{"compound": "aqueous acid attack by H₃O⁺ on cluster-modeled Ga₂O₃ (Ga(OH)₂(H₂O)-OGa(OH)₂(H₂O)) with hydrolytic Ga-O bond rupture", "system": "hydrolytic pathway, 1 M etchant, 3 added explicit waters", "method": "ωB97M-V/SMD//B3LYP-D4", "remark": "this method missed its lab check; the metal has fewer neighbors than in many solids, so may react far more easily than its film; the metal may hold too few waters; ωB97M-V's barriers on metals are below measured ones; forms with a further bridge, which can be much lower, were left out", "in vacuo electronic energy contribution to the free energy of activation at 25 °C [kJ mol⁻¹]": 77.0, "continuum solvation contribution to the Gibbs energy of activation at 25 °C [kJ mol⁻¹]": -34.5, "zero-point energy contribution to the Gibbs free energy of activation at 25 °C [kJ mol⁻¹]": -4.7, "thermal enthalpy contribution to the Gibbs free energy of activation at 25 °C [kJ mol⁻¹]": -4.1, "entropy term (-TΔS) of the free energy barrier at 25 °C [kJ mol⁻¹]": 8.1}
{"compound": "the aqueous cleavage of the Ta-O bond of TaO(OH)2-OTaO(OH)2 (a cluster model of Ta2O5) by HCl", "system": "3 further explicit waters, etchant at 1 mol/L, its parts already together, a path on which the metal first binds the new group", "method": "ωB97M-V/SMD//B3LYP-D4", "remark": "this method missed its lab check; rough, as its top isn't a saddle; the metal has fewer neighbors than in many solids, so may react far more easily than its film; the metal may hold too few waters; ωB97M-V's barriers on metals are below measured ones; forms with a further bridge, which can be much lower, were left out", "in vacuo electronic energy contribution to the free energy of activation at 25 °C [kJ mol⁻¹]": 158.0, "continuum solvation contribution to the Gibbs energy of activation at 25 °C [kJ mol⁻¹]": -93.0, "zero-point energy contribution to the Gibbs free energy of activation at 25 °C [kJ mol⁻¹]": -0.3, "thermal enthalpy contribution to the Gibbs free energy of activation at 25 °C [kJ mol⁻¹]": -1.9, "entropy term (-TΔS) of the free energy barrier at 25 °C [kJ mol⁻¹]": 1.2}
{"compound": "breaking of the Si-N bond by HF₂⁻(aq) in SiN_x modeled as the cluster Si(NH₂)₂F-NHSiH₃", "system": "with 6 extra explicit water molecules and 1 M etchant, via an associative route", "method": "ωB97M-V/SMD//B3LYP-D4", "remark": "this method missed its lab check; probably overstates the barrier, as another protonated group would leave first; another path, with a much lower barrier, may be taken instead; ωB97M-V's Si-N barriers are far below those from measured etch rates", "in vacuo electronic energy contribution to the free energy of activation at 25 °C [kJ mol⁻¹]": 69.5, "continuum solvation contribution to the Gibbs energy of activation at 25 °C [kJ mol⁻¹]": 4.1, "zero-point energy contribution to the Gibbs free energy of activation at 25 °C [kJ mol⁻¹]": -13.4, "thermal enthalpy contribution to the Gibbs free energy of activation at 25 °C [kJ mol⁻¹]": 0.4, "entropy term (-TΔS) of the free energy barrier at 25 °C [kJ mol⁻¹]": -2.4}
{"compound": "the aqueous cleavage of the In-O bond of In(OH)2(H2O)-OSn(OH)3 (a cluster model of an oxide of In, Ga, Zn or Sn, such as IGZO or ITO) by H2O2 (keeping its O-O bond)", "system": "3 further explicit waters, etchant at 1 mol/L, a path on which the metal first binds the new group", "method": "ωB97M-V/SMD//B3LYP-D4", "remark": "this method missed its lab check; the metal has fewer neighbors than in many solids, so may react far more easily than its film; the metal may hold too few waters; ωB97M-V's barriers on metals are below measured ones; forms with a further bridge, which can be much lower, were left out", "in vacuo electronic energy contribution to the free energy of activation at 25 °C [kJ mol⁻¹]": 59.2, "continuum solvation contribution to the Gibbs energy of activation at 25 °C [kJ mol⁻¹]": -1.9, "zero-point energy contribution to the Gibbs free energy of activation at 25 °C [kJ mol⁻¹]": -5.6, "thermal enthalpy contribution to the Gibbs free energy of activation at 25 °C [kJ mol⁻¹]": -0.7, "entropy term (-TΔS) of the free energy barrier at 25 °C [kJ mol⁻¹]": 1.3}